Simulation summary

Calculations on a free-standing (010) slab of monoclinic (P21/c) ZrO₂ with 5 cation layers (unpassivated) with HSE06 on r2SCAN+rVV10 geometries (remark: not checked against measurements; the k-mesh can miss a band edge) yield an electron affinity (from the bulk band edge, mean of both faces) of 3.59 eV.

With one-shot HSE06 on r2SCAN+rVV10 orbitals and geometries, we obtain for a free-standing Hf₀.₅Zr₀.₅O₂ slab (parent phase: polar orthorhombic Pca21, orientation: (101), cation layers: 16) (clean slab, c as the polar axis, Hf layers alternating with Zr layers) (remark: not checked against measurements; it may have no barrier to the lower form; only metastable; the k-mesh can miss a band edge) an electron affinity (from the bulk band edge, polarization's positive face) of -0.60 eV and an electron affinity (from the bulk band edge, polarization's negative face) of 3.40 eV.